DFT results

diamond (C), S–vacancy pair, total magnetization (μB): 1 for q = -1, 0 for q = -2
functional: HSE06
configuration-coordinate difference ΔQ between the q = -1 and q = -2 equilibrium geometries: 0.45 amu^½ Å
maximum displacement of any atom between the q = -1 and q = -2 geometries: 0.04 angstrom

alpha-Al2O3, Ta interstitial, total magnetization (μB): 2 for q = +1, 1 for q = 0
functional: HISS
configuration-coordinate difference ΔQ between the q = +1 and q = 0 equilibrium geometries: 4.78 amu^½ Å
maximum displacement of any atom between the q = +1 and q = 0 geometries: 0.55 angstrom

O_i near the a-HfO2/1L-MoS2 interface, 0.0 Å into the monolayer MoS2 from interface 2, bonded to 1 Hf + 1 S at charge 0, bonded to 1 Hf + 1 S at charge -2
functional: HSE06+D3(BJ)
remark: one site in one model; includes a wider rearrangement of the stack; not converged with the cell's size; this method missed its lab check
configuration-coordinate difference ΔQ between the 0 and -2 charge states: 6.3 amu^½ Å

monoclinic Ga2O3, Zr substituting for Ga paired with a vacancy on the O sublattice, on a 6-coordinated Ga (⟨Ga–O⟩ = 2.00 Å) and a 4-coordinated O (⟨O–Ga⟩ = 2.01 Å), M = 1 μB (q = +2) and 0 μB (q = +1), metastable structure at q = +2, +1
functional: HSE06
remark: one charge is never the lowest (negative U); the pair isn't bound at some charges
configuration-coordinate difference ΔQ between the q = +2 and q = +1 equilibrium geometries: 3.55 amu^½ Å
maximum displacement of any atom between the q = +2 and q = +1 geometries: 0.32 angstrom

4H-SiC, vacancy on the Si sublattice paired with the F interstitial, at a hexagonal (h) Si lattice site, total spin moment 0 μB in the +1 charge state and 1 μB in the 0 charge state
functional: HSE06
remark: the same atoms are lower as another defect; the spin is unsure
configuration-coordinate difference ΔQ between the q = +1 and q = 0 equilibrium geometries: 1.16 amu^½ Å
maximum displacement of any atom between the q = +1 and q = 0 geometries: 0.20 angstrom

diamond cubic Si [Fd-3m, no. 227], substitutional Al dopant paired with a substitutional N dopant, total magnetization (μB): 0 for q = 0, 1 for q = -1
functional: r2SCAN
configuration-coordinate difference ΔQ between the q = 0 and q = -1 equilibrium geometries: 4.45 amu^½ Å
maximum displacement of any atom between the q = 0 and q = -1 geometries: 0.57 angstrom

m-HfO2, La substituting for Hf paired with the Cu interstitial, N↑ − N↓ equivalent to 0 μB at q = 0 and 1 μB at q = -1, higher-lying local minimum at q = 0
functional: DD-r2SCAN
remark: one charge is never the lowest (negative U)
configuration-coordinate difference ΔQ between the q = 0 and q = -1 equilibrium geometries: 2.95 amu^½ Å
maximum displacement of any atom between the q = 0 and q = -1 geometries: 0.22 angstrom

nitrogen substituting for oxygen near the interface of amorphous HfO2 on amorphous InGa3Zn2O8, mixed Ga/In coordination (2 Ga, 1 In), 2.3 Å inside a-InGa3Zn2O8 from interface 1
functional: HSE06
remark: one site in one model; the glass itself may hold the carrier; includes a wider rearrangement of the stack; not converged with the cell's size; this method missed its lab check; includes rebonding
configuration-coordinate difference ΔQ between the +1 and 0 charge states: 11.2 amu^½ Å